Calculations on O substituting for N in rock-salt ZrN in Fm-3m (1 in 16) with SevenNet-l3i5 (machine-learned potential) yield a substitution energy of -1.46 eV.
Calculations on $\mathrm{In_{Sn}}$ (site 3 of 4) in SnSi$_{2}$ in Cm, No. 8 (substitution level 1/12) with PBE (remark: doubtful: it includes the strain energy of another functional's geometry) yield a substitution energy of 0.28 eV.
Calculations on $\mathrm{Ba_{K}}$ (10-fold site) in K$_{4}$CdAs$_{2}$ in R$\bar{3}$m, No. 166 (substitution level 1/16) with PET-OMat-S (machine-learned potential) yield a substitution energy of -0.85 eV.
Calculations on $\mathrm{Fe_{Co}}$ in YCo$_{2}$B$_{2}$ in I4/mmm, No. 139 (substitution level 1/10) with PBE (remark: doubtful: it includes the strain energy of another functional's geometry) yield a substitution energy of 0.28 eV.
Calculations on $\mathrm{Ga_{Sn}}$ in SnSi$_{2}$Ge$_{3}$ in P3m1, No. 156 (substitution level 1/4) with SevenNet-0 (machine-learned potential) yield a substitution energy of -0.39 eV.
Calculations on Cu substituting for Cd in MgCdZnO3 in P21/m (1 in 4) with PBEsol yield a substitution energy of 1.34 eV.
With r2SCAN+D3(BJ)-ATM, we obtain for S substituting for O (site 2 of 4) in HfZr2TiO8 in P2 (1 in 32) (remark: doubtful: it includes the strain energy of another functional's geometry) a substitution energy of 4.36 eV.
With PBE, we obtain for $\mathrm{Pb_{Al}}$ (4-fold site) in CaInAl$_{2}$As in P3m1, No. 156 (substitution level 1/12) a substitution energy of 0.51 eV.
With PBEsol, we obtain for Mg substituting for In (next to 1 As and 3 Sb) in In2AlAsSb2 in P3m1 (under +2% of biaxial strain in the (0001) plane (on the ordered crystal's own axes), 1 in 8) a substitution energy of 0.14 eV.
Calculations on $\mathrm{Pd_{Ag}}$ in Ta$_{6}$AuAg in Pm$\bar{3}$, No. 200 (substitution level 1/4) with PBE (remark: doubtful: it includes the strain energy of another functional's geometry) yield a substitution energy of -1.67 eV.
Calculations on $\mathrm{B_{C}}$ (site 1 of 6) in MoSi$_{2}$C$_{3}$ in P3m1, No. 156 (substitution level 1/24) with PBE yield a substitution energy of 0.39 eV.
Calculations on Ge substituting for Ga (site 2 of 4) in Ga4TeSe2S in P3m1 (1 in 16) with PET-OMat-S+D3(BJ) (machine-learned potential) yield a substitution energy of 1.37 eV.
Calculations on $\mathrm{Ga_{Cd}}$ (next to 6 S) in Cd$_{4}$S$_{3}$Te in R$\bar{3}$m, No. 166 (substitution level 1/16) with r2SCAN yield a substitution energy of 0.66 eV.
With PET-MAD-S 1.6 (machine-learned potential), we obtain for $\mathrm{As_{Sn}}$ in Pt$_{6}$GaSn in P4/mmm, No. 123 (substitution level 1/4) a substitution energy of 1.33 eV.
Calculations on $\mathrm{Bi_{Te}}$ in Te-I (substitution level 1/27) with SevenNet-0 (machine-learned potential) (remark: doubtful: it includes the strain energy of another functional's geometry) yield a substitution energy of -0.35 eV.
With MACE-MPA-0 (machine-learned potential), we obtain for Bi substituting for Ti in Ti2HfCN2 in P-3m1 (1 in 8) a substitution energy of 7.87 eV.